{"formula": "p(2×2)-O/Pt(111) (0.25 ML, fcc hollow)", "case": "Cl atom (bonded to Pt of the surface) of reacted SiMe3Cl (split into C3H9Si (on O) and Cl (on Pt)), areal coverage of 0.94 per square nanometer", "xc": "r2SCAN on r2SCAN+rVV10 geometries", "remark": "other products may be lower", "Bader charge of Cl (ground state) [e]": -0.41, "Bader charge of Cl (with the core hole, counting its charge) [e]": 0.04, "adsorbate's gain of Bader electrons with the core hole (which overstates the charge transfer)": 0.56}
{"formula": "gaseous SiEt(OMe)3", "case": "name: ethyltrimethoxysilane", "xc": "binary-encounter-Bethe (BEB) theory on G0W0 levels//ωB97X-D3(BJ)", "remark": "not checked against measurements", "total electron-impact ionization cross section at 100 eV [Å²]": 22.7, "total electron-impact ionization cross section at 200 eV [Å²]": 18.4, "total electron-impact ionization cross section at 500 eV [Å²]": 11.0, "total electron-impact ionization cross section at 1000 eV [Å²]": 6.68}
{"formula": "O* on Ru(0001) in the presence of 1.9 adsorbed MeCp per nm²", "case": "1.59 nm² surface supercell", "xc": "r2SCAN+rVV10//rev-vdW-DF2", "remark": "the same calculation in rev-vdW-DF2 missed its lab check on clean surfaces; the clean surface's cell may differ in width", "change in adsorption energy from the clean surface (positive if weaker) [eV]": 0.05}
{"formula": "CoAl", "sg": "Pm-3m", "case": "randomly placed interstitial C atoms, 2.8 per 100 lattice sites, begun with parallel moments, atoms at rest, averaged over directions, two spin channels in parallel", "xc": "r2SCAN + Kubo-Greenwood on PBEsol geometries", "remark": "not checked against measurements; over 15% unsure, as the sampled cells differ; spin mixing could raise it; some moments ended antiparallel, which may not be the lowest order; this functional tends to overestimate metals' moments", "residual resistivity [μΩ cm]": 74.5, "residual resistivity per defect concentration [μΩ cm per % of sites]": 26}
{"formula": "amorphous oxide with a metal composition of In:Ga:Zn = 3:2:1", "case": "In atom (bonded to 6 O at 2.12 to 2.31 Å), defect-free, melt-quenched sample 5", "xc": "HSE06 on r2SCAN geometries", "remark": "such values missed their lab check, which had only other elements; a learned potential made the glass", "quadrupole coupling C_Q of ¹¹⁵In [MHz]": -159}
{"formula": "Co_Ru substitutional defect at the coincidence-site interface of RuAl(110) and Ta-terminated WC-structured TaN(0001)", "case": "substituting on the most compressed Ru site, one solute atom per 1.51 nm², matched at 6:10 surface cells, rotated by 24.7°, TaN strained by 1.6% and -0.5%", "xc": "r²SCAN", "remark": "not checked against measurements; an idealized interface, with no sites tried inside the TaN", "segregation energy from a substitutional site in bulk RuAl (negative if bound) [eV]": 0.07}
{"formula": "layered hexagonal phase of GaN containing calcium at 16.7% and silicon at 16.7% of the cation sites, constrained to stay flat", "case": "in-plane lattice fixed to that of wurtzite (0001) at +2% biaxial strain, one Ga32Ca8Si8N48 special quasirandom structure", "xc": "r²SCAN", "remark": "not checked against measurements", "energy relative to the wurtzite film [meV per formula unit]": 430.0}
{"formula": "shorted capacitor of polar (Pca21) Hf0.5Zr0.5O2 (001) on Ti-ended TiN(111) and under Ir(111)", "case": "8 cation planes thick, ordered alloy, rock-salt TiN and fcc Ir strained to fit the film, abrupt single-domain model, polarization counted from cubic fluorite", "xc": "PBEsol on r2SCAN+rVV10 geometries", "remark": "not checked against measurements; the top electrode is strained by up to 6.9%; such voltages were far off in lab checks, mostly with the wrong sign", "built-in voltage (top electron barrier minus bottom, at zero displacement field) [V]": 1.49}